Within HSE06, a (110)-oriented Ba3Mg4La surface (P4/mmm, no. 123) (14.6 Å thick film) is found to have a N(E) within ~0.2 eV of E_F of 0.911 states/eV per atom.

Within r2SCAN, a (001) film of Fe4Al3 (about 10 Å thick ({100} on the underlying cubic axes), with Si for the outermost Al) is found to have a N(E) within ~0.2 eV of E_F of 0.504 states/eV per atom, a degree of spin polarisation around E_F of -15.11 % and a largest local spin magnetic moment μ_spin of 2.557 μ_B.

Within M06-SX, Sc6InN7 (R-3) is found to have a calculated largest eigenvalue gap in the neighborhood of the Fermi level of 1.976 eV and a calculated HOMO-LUMO gap of 1.976 eV.

A Rh-on-Ti substitution (Rh_Ti) in C15 TiCo2 (Fd-3m, no. 227) (1 in every 8 substituted) was studied in r2SCAN, where its a-axis length equals 6.565 angstrom, its mean distance between the dopant and its 16 nearest neighbours equals 2.732 angstrom and its ΔV_atom/V_atom equals -0.604 %.